bare TiN(100), RuO4 adsorbed on a full inhibitor layer of butyltrihydroxysilane (bound by Si(nBu)(OH)3 → SiC4H11O3* + ½ H2; 5.6 per nm²), 1.78 nm² cell / transition-state theory on r2SCAN+rVV10 (remark: not checked against measurements; with estimated vibrations) / kB T² d ln k_des/dT for molecular desorption at 250 °C 0.52 eV / log10 of the pre-exponential for desorption of the adsorbed molecule without reaction, in s⁻¹, at 250 °C 15.4 / log10 of the rate constant for non-dissociative desorption in s⁻¹ at 150 °C 9.2 / log10 of the rate constant for non-dissociative desorption in s⁻¹ at 250 °C 10.4 / log10 of the rate constant for non-dissociative desorption in s⁻¹ at 350 °C 11.2